Calculated properties

zircon-type HfSiO₄, yttrium-nitrogen pair (YHf–NO), lowest-energy configuration for each charge state; DD-r2SCAN (remark: the pair may not be bound; not checked against measurements); lowest eigenvalue of the elastic dipole tensor in charge state -2, with the Fermi level at the VBM (positive for lattice expansion): 18.3 eV; second-largest principal value of the elastic dipole tensor P_ij at q = -2 with the Fermi level at the valence band edge (positive sign for expansion): 18.7 eV; maximum principal elastic dipole, charge -2, E_F − E_VBM = 0 (positive for expansion): 23.9 eV
4H-SiC, sulfur-arsenic pair (SC–AsSi), lowest-energy configuration for each charge state; r2SCAN meta-GGA (remark: the pair may not be bound; not checked against measurements); lowest eigenvalue of the elastic dipole tensor in charge state +2, with the Fermi level at the VBM (positive for lattice expansion): 15.2 eV; second-largest principal value of the elastic dipole tensor P_ij at q = +2 with the Fermi level at the valence band edge (positive sign for expansion): 21.6 eV; maximum principal elastic dipole, charge +2, E_F − E_VBM = 0 (positive for expansion): 21.6 eV
baddeleyite (ZrO₂), vacancy-strontium pair (VO–SrZr), lowest-energy configuration for each charge state; HSE06 hybrid DFT (remark: not checked against measurements); lowest principal elastic dipole moment at charge 0 (positive sign: defect expands the lattice): 8.2 eV; median of the three elastic dipole tensor eigenvalues for the defect with charge 0 (positive when the crystal tends to expand): 10.1 eV; elastic dipole tensor, max. principal value (q = 0, > 0 for expansion): 15.4 eV
monoclinic HfO₂, yttrium-tin pair (YHf–SnHf), lowest-energy configuration for each charge state; HSEsol (remark: the supercell may bias an open shell's anisotropy; not checked against measurements); lowest eigenvalue of the elastic dipole tensor in charge state +1, with the Fermi level at the VBM (positive for lattice expansion): 4.8 eV; second-largest principal value of the elastic dipole tensor P_ij at q = +1 with the Fermi level at the valence band edge (positive sign for expansion): 14.0 eV; maximum principal elastic dipole, charge +1, E_F − E_VBM = 0 (positive for expansion): 18.0 eV
wurtzite AlN [P6₃mc], vacancy-zinc pair (VAl–ZnAl), lowest-energy configuration for each charge state; DD-r2SCAN (remark: the pair may not be bound; not checked against measurements); lowest eigenvalue of the elastic dipole tensor in charge state -2, with the Fermi level at the VBM (positive for lattice expansion): -2.7 eV; second-largest principal value of the elastic dipole tensor P_ij at q = -2 with the Fermi level at the valence band edge (positive sign for expansion): 19.2 eV; maximum principal elastic dipole, charge -2, E_F − E_VBM = 0 (positive for expansion): 22.4 eV
wurtzite GaN [P63mc], Ir on Ga's site, in its lowest form at each charge; DD-r2SCAN (remark: not checked against measurements); lowest principal elastic dipole moment at charge 0 (positive sign: defect expands the lattice): 1.8 eV; median of the three elastic dipole tensor eigenvalues for the defect with charge 0 (positive when the crystal tends to expand): 7.2 eV; elastic dipole tensor, max. principal value (q = 0, > 0 for expansion): 10.2 eV
cubic BAs, silicon-silicon pair (SiB–SiB), lowest-energy configuration for each charge state; DD-r2SCAN (remark: not checked against measurements); lowest principal elastic dipole moment at charge 0 (positive sign: defect expands the lattice): 14.8 eV; median of the three elastic dipole tensor eigenvalues for the defect with charge 0 (positive when the crystal tends to expand): 26.6 eV; elastic dipole tensor, max. principal value (q = 0, > 0 for expansion): 28.9 eV
ZrHfO₄ [Pc], yttrium-gallium pair (YZr–GaHf), ordered alloy, ground-state structure in each charge state; r2SCAN meta-GGA (remark: not checked against measurements); lowest principal elastic dipole moment at charge 0 (positive sign: defect expands the lattice): 5.6 eV; median of the three elastic dipole tensor eigenvalues for the defect with charge 0 (positive when the crystal tends to expand): 13.5 eV; elastic dipole tensor, max. principal value (q = 0, > 0 for expansion): 15.9 eV
zinc-blende AlAs [F-43m], hydrogen-vacancy pair (Hᵢ–V_Al), lowest-energy configuration for each charge state; DD-r2SCAN (remark: the spin is unsure; not checked against measurements); lowest principal elastic dipole moment at charge 0 (positive sign: defect expands the lattice): -1.6 eV; median of the three elastic dipole tensor eigenvalues for the defect with charge 0 (positive when the crystal tends to expand): -1.0 eV; elastic dipole tensor, max. principal value (q = 0, > 0 for expansion): 2.6 eV
θ-Al2O3 [C2/m], interstitial S, in the lowest form on its migration path; r2SCAN meta-GGA (remark: not checked against measurements); lowest eigenvalue of the elastic dipole tensor in charge state -2, with the Fermi level at the VBM (positive for lattice expansion): 3.7 eV; second-largest principal value of the elastic dipole tensor P_ij at q = -2 with the Fermi level at the valence band edge (positive sign for expansion): 31.0 eV; maximum principal elastic dipole, charge -2, E_F − E_VBM = 0 (positive for expansion): 44.8 eV
sinoite (Si₂N₂O), nitrogen-nitrogen pair (NO–NO), lowest-energy configuration for each charge state; DD-r2SCAN (remark: not checked against measurements); lowest principal elastic dipole moment at charge 0 (positive sign: defect expands the lattice): 4.3 eV; median of the three elastic dipole tensor eigenvalues for the defect with charge 0 (positive when the crystal tends to expand): 6.3 eV; elastic dipole tensor, max. principal value (q = 0, > 0 for expansion): 13.8 eV
wurtzite BeO [P63mc], B on Be's site next to a vacancy of Be, in its lowest form at each charge; r2SCAN meta-GGA (remark: not checked against measurements); lowest principal elastic dipole moment at charge 0 (positive sign: defect expands the lattice): -4.1 eV; median of the three elastic dipole tensor eigenvalues for the defect with charge 0 (positive when the crystal tends to expand): 0.5 eV; elastic dipole tensor, max. principal value (q = 0, > 0 for expansion): 1.0 eV
zinc-blende SiGe, vacancy-tin pair (VSi–SnGe), ordered alloy, ground-state structure in each charge state; DD-r2SCAN (remark: not checked against measurements); lowest eigenvalue of the elastic dipole tensor in charge state -2, with the Fermi level at the VBM (positive for lattice expansion): -21.8 eV; second-largest principal value of the elastic dipole tensor P_ij at q = -2 with the Fermi level at the valence band edge (positive sign for expansion): 1.3 eV; maximum principal elastic dipole, charge -2, E_F − E_VBM = 0 (positive for expansion): 1.3 eV
A-type La₂O₃, nitrogen-germanium pair (NO–GeLa), lowest-energy configuration for each charge state; r2SCAN meta-GGA (remark: not checked against measurements); lowest eigenvalue of the elastic dipole tensor in charge state +2, with the Fermi level at the VBM (positive for lattice expansion): -10.8 eV; second-largest principal value of the elastic dipole tensor P_ij at q = +2 with the Fermi level at the valence band edge (positive sign for expansion): -3.5 eV; maximum principal elastic dipole, charge +2, E_F − E_VBM = 0 (positive for expansion): 5.4 eV
sphalerite-type CdTe, vacancy-phosphorus pair (VTe–PTe), lowest-energy configuration for each charge state; DD-r2SCAN (remark: not checked against measurements); lowest eigenvalue of the elastic dipole tensor in charge state +1, with the Fermi level at the VBM (positive for lattice expansion): 2.1 eV; second-largest principal value of the elastic dipole tensor P_ij at q = +1 with the Fermi level at the valence band edge (positive sign for expansion): 2.2 eV; maximum principal elastic dipole, charge +1, E_F − E_VBM = 0 (positive for expansion): 2.9 eV
α-quartz SiO₂, hydrogen-germanium pair (Hᵢ–Ge_Si), lowest-energy configuration for each charge state; HSE06 hybrid DFT (remark: not checked against measurements); lowest eigenvalue of the elastic dipole tensor in charge state -1, with the Fermi level at the VBM (positive for lattice expansion): 2.8 eV; second-largest principal value of the elastic dipole tensor P_ij at q = -1 with the Fermi level at the valence band edge (positive sign for expansion): 6.9 eV; maximum principal elastic dipole, charge -1, E_F − E_VBM = 0 (positive for expansion): 12.2 eV
beta-Si3N4 [P63/m], Al on Si's site next to Mg on Si's site, in its lowest form at each charge; HSEsol (remark: the supercell may bias an open shell's anisotropy; not checked against measurements); lowest principal elastic dipole moment at charge 0 (positive sign: defect expands the lattice): 8.6 eV; median of the three elastic dipole tensor eigenvalues for the defect with charge 0 (positive when the crystal tends to expand): 12.8 eV; elastic dipole tensor, max. principal value (q = 0, > 0 for expansion): 28.9 eV
rhombohedral perovskite AlLaO₃, nickel atom occupying an aluminum lattice site (NiAl), lowest-energy configuration for each charge state; r2SCAN meta-GGA (remark: rough, as the host's stress is far from linear; the supercell may bias an open shell's anisotropy; not checked against measurements); lowest eigenvalue of the elastic dipole tensor in charge state -1, with the Fermi level at the VBM (positive for lattice expansion): 7.9 eV; second-largest principal value of the elastic dipole tensor P_ij at q = -1 with the Fermi level at the valence band edge (positive sign for expansion): 9.3 eV; maximum principal elastic dipole, charge -1, E_F − E_VBM = 0 (positive for expansion): 9.3 eV
c-In₂O₃, zinc-molybdenum pair (ZnIn–MoIn), lowest-energy configuration for each charge state; HSE06 hybrid DFT (remark: not checked against measurements); lowest eigenvalue of the elastic dipole tensor in charge state +2, with the Fermi level at the VBM (positive for lattice expansion): -6.4 eV; second-largest principal value of the elastic dipole tensor P_ij at q = +2 with the Fermi level at the valence band edge (positive sign for expansion): -4.4 eV; maximum principal elastic dipole, charge +2, E_F − E_VBM = 0 (positive for expansion): -1.5 eV
cubic Sc2O3 [Ia-3], Al on Sc's site next to a vacancy of Sc, in the lowest form on its migration path; DFT (PBEsol) (remark: a rival form or path lies close; the pair may not be bound; not checked against measurements); lowest eigenvalue of the elastic dipole tensor in charge state -3, with the Fermi level at the VBM (positive for lattice expansion): 0.4 eV; second-largest principal value of the elastic dipole tensor P_ij at q = -3 with the Fermi level at the valence band edge (positive sign for expansion): 1.6 eV; maximum principal elastic dipole, charge -3, E_F − E_VBM = 0 (positive for expansion): 6.5 eV
Ni [Fm-3m], Mo on Ni's site next to a vacancy of Ni, in the lowest form on its migration path; DFT (PBEsol) (remark: a rival form or path lies close; the same calculation in RPBE missed its lab check); lowest principal elastic dipole moment (positive sign: defect expands the lattice): 0.9 eV; median of the three elastic dipole tensor eigenvalues (positive when the crystal tends to expand): 0.9 eV; largest principal value of the elastic dipole tensor (positive for lattice expansion): 1.0 eV
c-Si, nitrogen-gold pair (NSi–AuSi), lowest-energy configuration for each charge state; DD-r2SCAN; lowest eigenvalue of the elastic dipole tensor in charge state -1, with the Fermi level at the VBM (positive for lattice expansion): -18.4 eV; second-largest principal value of the elastic dipole tensor P_ij at q = -1 with the Fermi level at the valence band edge (positive sign for expansion): -9.7 eV; maximum principal elastic dipole, charge -1, E_F − E_VBM = 0 (positive for expansion): -4.8 eV
β-Ga₂O₃ [C2/m], magnesium-chlorine pair (MgGa–ClO), lowest-energy configuration for each charge state; HSE06 hybrid DFT (remark: the supercell may bias an open shell's anisotropy; not checked against measurements); lowest eigenvalue of the elastic dipole tensor in charge state +1, with the Fermi level at the VBM (positive for lattice expansion): 12.0 eV; second-largest principal value of the elastic dipole tensor P_ij at q = +1 with the Fermi level at the valence band edge (positive sign for expansion): 15.0 eV; maximum principal elastic dipole, charge +1, E_F − E_VBM = 0 (positive for expansion): 19.9 eV
face-centered cubic Ag, vacancy-platinum pair (VAg–PtAg), minimum-energy geometry along the jump path; r2SCAN meta-GGA (remark: a rival form or path lies close; the same calculation in PBEsol missed its lab check); lowest principal elastic dipole moment (positive sign: defect expands the lattice): -5.7 eV; median of the three elastic dipole tensor eigenvalues (positive when the crystal tends to expand): -5.4 eV; largest principal value of the elastic dipole tensor (positive for lattice expansion): -5.4 eV
bixbyite Y₂O₃, chlorine in an interstitial position (Clᵢ), minimum-energy geometry along the jump path; HSE06 hybrid DFT (remark: a rival form or path lies close; not checked against measurements); lowest eigenvalue of the elastic dipole tensor in charge state +1, with the Fermi level at the VBM (positive for lattice expansion): 14.3 eV; second-largest principal value of the elastic dipole tensor P_ij at q = +1 with the Fermi level at the valence band edge (positive sign for expansion): 18.5 eV; maximum principal elastic dipole, charge +1, E_F − E_VBM = 0 (positive for expansion): 21.7 eV
zinc-blende GaAs [F-43m], Te on As's site next to interstitial H, in its lowest form at each charge; HSE06 hybrid DFT; lowest principal elastic dipole moment at charge 0 (positive sign: defect expands the lattice): 6.6 eV; median of the three elastic dipole tensor eigenvalues for the defect with charge 0 (positive when the crystal tends to expand): 6.6 eV; elastic dipole tensor, max. principal value (q = 0, > 0 for expansion): 7.2 eV
3C-GaP, silicon-silicon pair (SiGa–SiGa), lowest-energy configuration for each charge state; r2SCAN meta-GGA (remark: not checked against measurements); lowest principal elastic dipole moment at charge 0 (positive sign: defect expands the lattice): -5.8 eV; median of the three elastic dipole tensor eigenvalues for the defect with charge 0 (positive when the crystal tends to expand): -4.2 eV; elastic dipole tensor, max. principal value (q = 0, > 0 for expansion): 1.7 eV
diamond (C), nitrogen-beryllium pair (NC–BeC), lowest-energy configuration for each charge state; HSE06 hybrid DFT; lowest eigenvalue of the elastic dipole tensor in charge state -1, with the Fermi level at the VBM (positive for lattice expansion): 7.9 eV; second-largest principal value of the elastic dipole tensor P_ij at q = -1 with the Fermi level at the valence band edge (positive sign for expansion): 9.1 eV; maximum principal elastic dipole, charge -1, E_F − E_VBM = 0 (positive for expansion): 9.1 eV
diamond-cubic Ge, bismuth-bismuth pair (BiGe–BiGe), lowest-energy configuration for each charge state; r2SCAN meta-GGA (remark: the pair may not be bound); lowest eigenvalue of the elastic dipole tensor in charge state +2, with the Fermi level at the VBM (positive for lattice expansion): 15.3 eV; second-largest principal value of the elastic dipole tensor P_ij at q = +2 with the Fermi level at the valence band edge (positive sign for expansion): 17.1 eV; maximum principal elastic dipole, charge +2, E_F − E_VBM = 0 (positive for expansion): 17.1 eV
CuAu-I ordered InGaAs2 [P-4m2], Te on As's site next to Zn on Ga's site, an ordered alloy, in its lowest form at each charge; DD-r2SCAN (remark: not checked against measurements); lowest principal elastic dipole moment at charge 0 (positive sign: defect expands the lattice): 4.5 eV; median of the three elastic dipole tensor eigenvalues for the defect with charge 0 (positive when the crystal tends to expand): 4.5 eV; elastic dipole tensor, max. principal value (q = 0, > 0 for expansion): 5.8 eV